Computed values

[HSE06] a Ga vacancy near the interface of Al2O3 on Ga-terminated GaAs(001), 0.8 Å into the GaAs from interface 1, the upper cation-terminated (001) face of GaAs against Al2O3, at a site bonded to 2 As + 2 O (remark: one site in one model; this method missed its lab check): energy of the -1/-2 transition level relative to the valence-band edge of GaAs = 1.23 eV, distance below the GaAs CBM of the Fermi level at which charge states -1 and -2 have equal formation energy = 0.02 eV, thermodynamic charge-state transition energy (-1/-2) measured from the valence band top of amorphous Al₂O₃ = 3.99 eV, trap depth below the conduction band of amorphous Al₂O₃, -1/-2 transition = 1.45 eV